With HISS, we obtain for oxygen vacancy with incorporated nitrogen near the interface between amorphous HfO$_{2}$ and the amorphous InGaZn$_{4}$O$_{7}$ beneath it (a-InGaZn$_{4}$O$_{7}$ side of interface 2, d = 0.9 Å) (remark: one site in one model; a metastable level in HSE06; includes a wider rearrangement of the stack; the same calculation in HSE06 missed its lab check) a defect level (+3/+2) above E$_{V}$ of a-InGaZn$_{4}$O$_{7}$ of 2.35 eV.

With DFT (r2SCAN), we obtain for a near-interface Zn vacancy with added H in an amorphous Al$_{2}$O$_{3}$/amorphous InGaZn$_{4}$O$_{7}$ stack (a-InGaZn$_{4}$O$_{7}$ side of interface 1, d = 2.4 Å) (remark: one site in one model; a metastable level in HSE06; the glass itself may hold the carrier; the same calculation in HSE06 missed its lab check) a defect level (0/-1) above E$_{V}$ of a-InGaZn$_{4}$O$_{7}$ of 0.10 eV.